First-principles data

At the LAK on r2SCAN geometries level, an In atom (neighbours O at 2.06, 2.07, 2.21 and 2.45 Å; H at 1.90 Å; nearest metal Zn at 2.80 Å; 1.9 Å from the defect) at an O vacancy holding one H (charge 0; as H on metal; the missing O was bonded to 1 In and 2 Zn; nearest metals Zn at 1.9 Å, In at 2.4 Å, Zn at 2.9 Å, Ga at 3.1 Å and Ga at 3.4 Å) in amorphous InGaZnO4 of low density (5.24 g/cm³) (remark: not checked against measurements; a learned potential made the glass; the structure isn't a minimum in HSE06; the isotropic part lacks core polarization; this form is never the stable one in HSE06) shows an isotropic hyperfine constant A_iso of ¹¹⁵In of 323 MHz, a principal ¹¹⁵In hyperfine coupling constant of least magnitude of 309 MHz, a ¹¹⁵In hyperfine interaction along the principal axis of second-strongest coupling of 310 MHz and a principal value of A(¹¹⁵In) with the largest magnitude of 350 MHz.